- monoclinic ZrO2, complex formed by N substituting for O and N substituting for O, +3 charge state, spin-1/2, at O sites with 3 and 3 Zr neighbors at average distances of 2.09 and 2.09 Å respectively, near-C1 symmetry: HSE net spin on all the N atoms 0.78 electrons, net spin on all the O atoms 0.11 electrons, net spin on all the Zr atoms 0.11 electrons
- Si52N56H16 supercell representing Si-rich amorphous SiN:H with 13 at% H, reaction Si-N + HCl → Si-Cl + H-N of one molecule with one Si-N bond, at one 1.78 Å bond selected for its low-energy transition state, attacked Si coordinated to 3 N and 1 Si, leaving N to 3 Si at 103° and 113° to that bond: r²SCAN+rVV10 (remark: not checked against measurements; the glass is a bond-switching model) energy of the molecule beside the bond before it reacts (relative to the free gas and the empty glass) -0.43 eV
- dissociation of adsorbed Rh(cyclo[CCH2CH2CHCHCH2CH2CH]) into Rh* and cyclo[CCH2CH2CHCHCH2CH2CH]* on Rh(100): harmonic transition-state theory on RPBE//rev-vdW-DF2 log10 of the forward rate constant in s⁻¹ (200 °C) -1.3, log10 of the forward rate constant in s⁻¹ (300 °C) 1.3, log10 of the forward rate constant in s⁻¹ (400 °C) 3.1, log10 of the backward rate constant in s⁻¹ (300 °C, per site at unit coverages) 4.9
- fluorinated silicate glass (SiOF) containing 7 at.% F (Si36F8O68 cell), reaction Si-O + H2S → Si-SH + H-O of one molecule with one Si-O bond, at one 1.59 Å bond picked as typical, with the attacked Si bonded to 1 F and 3 O, and the leaving O to 2 Si at an angle of 153° to the bond: r²SCAN+rVV10 (remark: barely checked against measurements; the glass is a bond-switching model; probably about 0.2 eV too low, to judge by coupled cluster on molecules; the attacked bond doesn't fully break) transition-state energy (relative to the free gas and the empty glass) 2.03 eV, activation barrier (from the molecule's lowest state beside the bond) 2.34 eV
- Cl adsorbed on the Al/Co-terminated (110) surface of CoAl with 5.5 preadsorbed P atoms per nm², surface cell area 0.91 nm²: rev-vdW-DF2 shortest bond from adsorbate Cl to surface Al 2.34 Å, shortest bond from adsorbate Cl to surface Co 2.35 Å
- the reaction SiBrCH3* → SiCH3* + Br* on Mo(110): rev-vdW-DF2 (remark: not checked against measurements) reaction energy (each species adsorbed separately) -1.82 eV
- gas-phase ion-pair formation e⁻ + ZrPh(OMe)3 → Zr(OMe)3⁺ + Ph⁻ + e⁻: r²SCAN-D4//ωB97X-D3(BJ) (remark: not checked against measurements) thermochemical threshold energy at 0 K 8.26 eV
- CuAl2 (space group I4/mcm), interstitial N next to a vacancy of Al: GGA-PBEsol (remark: not checked against measurements) formation energy relative to that of N's most stable site (extreme Cu-rich limit, where a native defect costs no energy) 0.94 eV, formation energy relative to that of N's most stable site (extreme Al-rich limit, where a native defect costs no energy) 1.38 eV, formation energy relative to that of N's most stable site (chemical potentials midway between their two extremes) 1.16 eV
- B on Si sites at the (211) twin boundary in C11b WSi2, solute on the Si site 2.0 Å away from the interface plane, boundary area of 0.85 nm² per solute atom: r²SCAN (remark: not checked against measurements) segregation energy from a substitutional site in bulk WSi2 (negative if bound) -0.16 eV
- a-InGaO (In:Ga = 1:2), O atom (of a hydroxyl; neighbours Ga at 1.90 Å (which has 4 O), Ga at 1.94 Å (4 O); H at 0.979 Å; 0.98 Å from the defect) at interstitial H (charge +1; as a hydroxyl; nearest metals Ga at 2.4 Å, Ga at 2.4 Å, Ga at 3.0 Å, Ga at 3.1 Å and In at 3.4 Å): HSE06 on r²SCAN geometries (remark: such values missed their lab check; a learned potential made the glass) quadrupole coupling C_Q of ¹⁷O 8.44 MHz, field-gradient asymmetry η 0.45
- 4H-SiC, complex formed by a H interstitial defect and Be substituting for Si, 4H polytype, charge 0, spin 1/2, on the quasi-cubic site of Si, about C1 symmetry, nucleus: Si with 4 C at 1.87 to 1.92 Å, 1.87 Å from the atom with the most spin: DD-PBE0 on HSE06 geometries net spin on the atom (in its Voronoi cell) 0.004 electrons
- diamond (C), complex formed by a C self-interstitial and a substitutional Al atom, charge -2, Cs symmetry, atom: the defect's C, with 3 C as neighbours: r²SCAN (remark: the defect has a further local mode, which wasn't calculated) on-site force constant (stiffest axis, with all other atoms held) 94.2 eV/Å², on-site force constant (middle axis, with all other atoms held) 73.0 eV/Å², on-site force constant (softest axis, with all other atoms held) 14.8 eV/Å²